DFT results

monoclinic Mg₄NiO₅ (magnesium nickel oxide) (C2/m)
functional: PBEsol+SOC
theoretical band gap: 1.37 eV

hexagonal AuAl intermetallic (P6̄m2), In dopant on an Al site (InAl), In doping level: 3.7%
functional: GGA-PBEsol
density of states within about 0.4 eV of the Fermi level: 0.302 states/eV per atom

rhombohedral InBiTe₂ (indium bismuth telluride) (R3m), (112̄0) slab, 6.6 Å slab
functional: r²SCAN
ionization potential: 4.57 eV

tetragonal AgCuAl₂S₄ (silver copper aluminum sulfide) (I4̄2m), (100) slab, 13.3 Å slab
functional: r²SCAN
surface energy: 1.24 J/m²

tetragonal HfAgGe₂ (hafnium silver germanide) (P4/nmm), (100) slab, 9.6 Å slab
functional: HSE
work function: 4.52 eV

tetragonal Ag₃CuZn₁₂ intermetallic (P4/mmm), Cd dopant on a Zn site (CdZn) (site 2 of 5), Cd doping level: 8.33%
functional: HISS
density of states within about 0.4 eV of the Fermi level: 0.222 states/eV per atom

trigonal CaY₂Te₃ (calcium yttrium telluride) (P3̄m1), (112̄0) slab, 4.4 Å slab
functional: HSE
remark: doubtful: it includes the strain energy of another functional's geometry
surface energy: 0.63 J/m²

Mn2Ge (P63/mmc), Si substituting for Ge, 1 in 12
functional: HSE
density of states within about 0.4 eV of the Fermi level: 0.329 states/eV per atom
spin polarisation near the Fermi level: -24.91 %
net spin moment of the cell: 77.74 μB
largest spin moment on one atom: 3.504 μB